Computed values

At the optB88-vdW level, NiIrTiSc (space group F$\bar{4}$3m) shows a density of states N(E) averaged over approximately E$_{F}$ ± 0.4 eV of 0.907 states/eV per atom. At the DFT (LDA) level, a neutral Al vacancy (next to 12 Ag) in Ag8Al3 (space group C2/m) (33-atom cell) shows a density of states N(E) averaged over approximately E$_{F}$ ± 0.4 eV of 0.287 states/eV per atom. At the DFT-PBEsol level, Al$_{10}$Cu$_{2}$MoFeLa$_{2}$ (space group C2) shows a density of states N(E) averaged over approximately E$_{F}$ ± 0.4 eV of 0.548 states/eV per atom, a spin polarization near the Fermi level of -6.40 % and an energy of mixing ΔE$_{mix}$ (reference states: LaFeCuAl$_{5}$ and LaMoCuAl$_{5}$, both in space group Imm2) of 13.90 meV/atom. At the SOGGA level, Bi$_{4}$AgCuPt$_{2}$ (space group P2/m) shows a density of states N(E) averaged over approximately E$_{F}$ ± 0.4 eV of 0.395 states/eV per atom and an energy of mixing ΔE$_{mix}$ (reference states: PtAgBi$_{2}$ and PtCuBi$_{2}$, both in space group P$\bar{3}$m1) of 13.75 meV/atom. At the HSE12 level, a P atom occupying a Te lattice site (P$_\text{Te}$) in SnZnCu$_{2}$Se$_{3}$Te (space group Cm) (1 in 4) shows a density of states N(E) averaged over approximately E$_{F}$ ± 0.4 eV of 0.202 states/eV per atom. According to DFT-HSE06, a neutral vacancy on the Mo sublattice (V$_\text{Mo}$) (site 1 of 2) in Co$_{3}$Ru$_{3}$Mo$_{2}$ (space group Amm2) (32-atom cell) has a density of states N(E) averaged over approximately E$_{F}$ ± 0.4 eV of 0.622 states/eV per atom. At the HSEsol level, ZnNiAs (space group P4/nmm) shows a density of states N(E) averaged over approximately E$_{F}$ ± 0.4 eV of 0.289 states/eV per atom. At the MS0 level, a neutral S-on-C antisite in Zr4InC2S (space group P-6m2) (32-atom cell) shows a density of states N(E) averaged over approximately E$_{F}$ ± 0.4 eV of 0.272 states/eV per atom.